Q: What does r²SCAN+D3(BJ) give for SnSiO4 (P2_1) (remark: doubtful: it includes the strain energy of another functional's geometry)?
A: The formation energy is -2.31 eV/atom.

Q: What does PBEsol give for fluorite cadmium fluoride (Fm-3m)?
A: The formation energy is -2.17 eV/atom.
In the lab, it shows a formation enthalpy of -700.4 kJ/mol (298 K, fluorine bomb calorimetry).

Q: What does PBE give for MoCo2Al (P4/mmm) (remark: doubtful: it includes the strain energy of another functional's geometry)?
A: The formation energy is -0.08 eV/atom.

Q: What does PBE give for Sr3V4In (I4/mcm)?
A: The formation energy is 0.70 eV/atom.